Calculated properties

When a single Cu adatom at a type-A step edge (square microfacet) of Zr(0001) is calculated with transition-state theory on PBEsol (remark: the same calculation in r2SCAN+rVV10 missed its lab check on barriers), the intralayer hop rate per path on the terrace, 25 °C is 4.6e+10 s⁻¹.
We ran transition-state theory on PBEsol with r2SCAN+rVV10's prefactor on a single Pd adatom at a type-A step edge (square microfacet) of Al(111) (remark: the same calculation in r2SCAN+rVV10 missed its lab check on barriers; the adatom is metastable, as it's lower once it enters or rearranges the surface; only a scale, as the barrier is under 3 kT) and found that its intralayer hop rate per path on the terrace, 25 °C is 2e+11 s⁻¹, its intralayer hop rate per path on the terrace, 100 °C is 3.4e+11 s⁻¹, its intralayer hop rate per path on the terrace, 250 °C is 6e+11 s⁻¹ and its intralayer hop rate per path on the terrace, 400 °C is 8.3e+11 s⁻¹.
When a single Ni adatom at a densely packed step edge of Ir(100) is calculated with transition-state theory on r2SCAN+rVV10 (remark: this method missed its lab check on barriers; functionals disagree on its spin), the intralayer hop rate per path on the terrace, 25 °C is 0.0020 s⁻¹, the intralayer hop rate per path on the terrace, 100 °C is 2.4 s⁻¹, the intralayer hop rate per path on the terrace, 250 °C is 7400 s⁻¹ and the intralayer hop rate per path on the terrace, 400 °C is 650000 s⁻¹.
When a single Bi adatom at a densely packed step edge of Cu(100) is calculated with transition-state theory on PBEsol with r2SCAN+rVV10's prefactor (remark: the same calculation in r2SCAN+rVV10 missed its lab check on barriers), the intralayer hop rate per path on the terrace, 25 °C is 880 s⁻¹, the intralayer hop rate per path on the terrace, 100 °C is 65000 s⁻¹, the intralayer hop rate per path on the terrace, 250 °C is 8.6e+06 s⁻¹ and the intralayer hop rate per path on the terrace, 400 °C is 1.3e+08 s⁻¹.